First-principles data

Fe6Si in R-3m, No. 166 / DFT (r2SCAN) / states at the Fermi level 0.64 per eV per atom
ZrIr in Cmcm, No. 63 / DFT (r2SCAN) / absorption of a small sphere in water (400 to 700 nm) 12 μm²/μm³ / absorption of a small sphere in water (700 to 1350 nm) 4.8 μm²/μm³
KLiTeCl6 in P312, No. 149 / r2SCAN shifted to the HSE06 gap+SOC / onset of direct absorption at 1 per μm 3.44 eV / computed onset above band gap 0.00 eV / onset of direct absorption at 10 per μm 3.52 eV / direct absorption at 589 nm 0.00 per μm / efficiency of an ideal solar cell 0.5 μm thick by direct absorption 1.5 %
MgInSi in P21/m / DFT (r2SCAN) / wavelength (dip in reflectance) 500 nm / reflectance (dip in reflectance) 52 %
Mn3C in Cmcm, No. 63 / DFT (r2SCAN) / resistivity times mean free path along worst axis 21.9 ×10⁻¹⁶ Ω m² / spin polarisation of current 39 %
Ba2Ca6Pt in Fm-3m, No. 225 / DFT (r2SCAN) / mean Bader charge (Ba) 0.63 e / mean Bader charge (Ca) 0.37 e / mean Bader charge (Pt) -3.48 e
LaMn3Cr4O12 in Im-3, No. 204 / r2SCAN+U / electrons per atom (filled shells, Cr 3d) 4.1 / band centre from the valence band top (filled shells, Cr 3d) -2.40 eV / electrons per atom (filled shells, O 2p) 5.0 / band centre from the valence band top (filled shells, O 2p) -3.62 eV
BiScNpO6 in P-31c, No. 163 / hybrid DFT (HSE06) / computed least direct gap 2.86 eV
Na3BiSiO4(CO3) in P2_1/m, No. 11 / r2SCAN shifted to the HSE06 gap+SOC / refractive index at long wavelengths 1.78 / electronic permittivity 3.16 / refractive index at 589 nm 1.83 / birefringence at long wavelengths 0.037 / birefringence at 589 nm 0.037 / Abbe number 22
HfZr3Bi2P2 in P3m1, No. 156 / DFT (r2SCAN) (remark: metallic, and in good metals electrons carry most of the heat) / bulk over shear modulus 1.69 / longitudinal sound speed 4.80 km/s / transverse sound speed 2.76 km/s / mean sound speed 3.07 km/s / Debye temperature 327 K / minimum lattice thermal conductivity 0.74 W/(m K)
Ti3TeS8 in R-3m, No. 166 / r2SCAN+rVV10 / field gradient Vzz (Ti) 1.23 ×10²¹ V/m² / field gradient's asymmetry (Ti) 0.71 / quadrupole coupling size (Ti) 7.36 MHz / highest NQR line (Ti) 1.49 MHz / field gradient Vzz (Te) -5.86 ×10²¹ V/m² / field gradient's asymmetry (Te) 0.00
CsSmHgTe3 in Cmcm, No. 63 / hybrid DFT (HSE06) (remark: 4f levels left out) / computed band gap 1.71 eV
Ca2CoSbO6 in P21/m / r2SCAN+U / volume 11.6 Å³/atom
K5AsS4F2 in Amm2, No. 38 / r2SCAN+rVV10 shifted to the HSE06 gap / refractive index at 589 nm (along a) 1.81 / refractive index at 589 nm (along b) 1.80 / refractive index at 589 nm (along c) 1.82
Ca3MnN4 in Pmn2_1, No. 31 / DFT (r2SCAN) (remark: elastically unstable) / elastic constant (C44) 46.0 GPa / elastic constant (C55) 50.9 GPa / elastic constant (C66) -10.1 GPa
MnO(SeO4) in C2/c, No. 15 / r2SCAN+U / electron density of states mass 3.5 m_e / effective density of conduction states at 300 K 1.7e+20 per cm³ / distance to the next conduction band of its spin 0.98 eV / hole mass 2.0 m_e / hole density of states mass 8.0 m_e / effective density of valence states at 300 K 5.7e+20 per cm³